First-principles data

Task: estimate the HISS result for a (101)-oriented surface of tetragonal AlFe2 (space group No. 139) (t_film = 13.6 Å).
Answer: calculated E_gap 0.0 eV

Task: estimate the HISS result for the (100) surface of Hf5C4N (space group C2/m) (9.4 Å film).
Answer: calculated E_gap 0.0 eV

Q: What does HSE06 give for monoclinic BrHK2S (space group No. 11)?
A: The calculated E_gap is 4.5 eV.

Q: What does PBEsol+DMFT give for monoclinic CoMn2S6 (space group No. 12)?
A: The calculated E_gap is 0.0 eV.

Task: estimate the HSE06+D3(BJ) result for HfSTe (space group P2/m).
Answer: calculated E_gap 0.0 eV

Task: estimate the HSE06 result for a (110)-oriented surface of tetragonal BeN2OSr3 (space group No. 123) (t_film = 5.3 Å).
Answer: calculated E_gap 1.6 eV

Task: estimate the HSE06 result for a (10-10)-oriented surface of hexagonal NiRu2Sc3Sn3 (space group No. 189) (t_film = 6.4 Å).
Answer: calculated E_gap 0.0 eV

Q: What does r2SCAN+SOC give for the (100) surface of LaAuGaAl2 (space group Imm2) (4.3 Å film)?
A: The calculated E_gap is 0.0 eV.

Task: estimate the HSE06 result for the (10-10) surface of Ta2Fe3Ga (space group P63/mmc) (4.2 Å film).
Answer: calculated E_gap 0.0 eV

Task: estimate the HSE06 result for a (010)-oriented surface of orthorhombic Mg2SiZn (space group No. 38) (t_film = 7.8 Å).
Answer: calculated E_gap 0.0 eV

Task: estimate the HSE06 result for LiInS2 (space group Pna21).
Answer: calculated E_gap 3.3 eV
Experiment gives it a band gap of 3.57 eV (orthorhombic).

Q: What does MGGAC give for the (110) surface of TaWCr2 (space group Fm-3m) (4.3 Å film)?
A: The calculated E_gap is 0.0 eV.

Task: estimate the HSE03 result for a (11-20)-oriented surface of rhombohedral Cu2NiRu (space group No. 160) (t_film = 5.1 Å).
Answer: calculated E_gap 0.0 eV

Q: What does HSE06 give for a (010) surface slab of CaO3 (thickness ≈ 9 Å, S substituted for the outermost O)?
A: The calculated E_gap is 3.9 eV.

Task: estimate the HSE06 result for a (0001) surface slab of Cu2IrMg4 (film thickness ~14 Å, plane indexed on the ordered lattice, In replacing the outermost Mg atoms).
Answer: calculated E_gap 0.0 eV

Q: What does r2SCAN+D3(BJ)-ATM give for a (110)-oriented surface of orthorhombic Cu2SSe2Sn (space group No. 36) (t_film = 5.9 Å)?
A: The calculated E_gap is 0.6 eV.

Q: What does SG4 give for orthorhombic AgHfScSe4 (space group No. 74) (remark: doubtful: the gap is so narrow that the bands may be crossed or inverted)?
A: The calculated E_gap is 0.1 eV.

Q: What does HSE06 give for orthorhombic I5Na4Tl (space group No. 71)?
A: The calculated E_gap is 3.8 eV.

Task: estimate the LDA result for monoclinic potassium tetrafluoropalladate(II) (space group No. 12) (remark: doubtful: it relaxed to a cell whose proportions differ from the given one's by over 8%).
Answer: calculated E_gap 2.0 eV

Task: estimate the LDA result for rhombohedral Ga8InZn6 (space group No. 148).
Answer: calculated E_gap 0.0 eV

Q: What does PBEsol give for a (100)-oriented surface of tetragonal Ag2CuSnTe4 (space group No. 121) (t_film = 6.1 Å)?
A: The calculated E_gap is 0.0 eV.

Task: estimate the rMS-RPBEl result for a (001) surface slab of InZn3 (thickness ≈ 8 Å, Pb substituted for the outermost In).
Answer: calculated E_gap 0.0 eV

Task: estimate the LDA result for InGaS2 (space group P21/m).
Answer: calculated E_gap 1.0 eV

Task: estimate the HSE06 result for a (10-11)-oriented surface of trigonal Be2MgN2 (space group No. 164) (t_film = 9.1 Å).
Answer: calculated E_gap 3.7 eV

Q: What does PBEsol give for a (110)-oriented surface of monoclinic HfNi2Te3 (space group No. 12) (t_film = 11.2 Å)?
A: The calculated E_gap is 0.0 eV.

Q: What does HSE06 give for a (110) film of ThIrBi (about 7 Å thick, with La for the outermost Th)?
A: The calculated E_gap is 0.0 eV.

Task: estimate the PBEsol result for CaMg5Ga2 (space group Immm).
Answer: calculated E_gap 0.0 eV

Task: estimate the HSE06 result for monoclinic Cs2Rb2SSe4Te (space group No. 8).
Answer: calculated E_gap 1.8 eV

Q: What does HSE06 give for a (100)-oriented surface of monoclinic Al5Ti2 (space group No. 12) (t_film = 11.3 Å)?
A: The calculated E_gap is 0.0 eV.

Task: estimate the HSE06@PBE result for monoclinic GeSeSnTe (space group No. 6).
Answer: calculated E_gap 0.8 eV

Task: estimate the PBEsol result for trigonal As5Cu3La3Mg3P (space group No. 157).
Answer: calculated E_gap 0.4 eV

Q: What does HSE06 give for a (110) film of Ba2Pt3 (about 7 Å thick, with Ag for the outermost Pt)?
A: The calculated E_gap is 0.0 eV.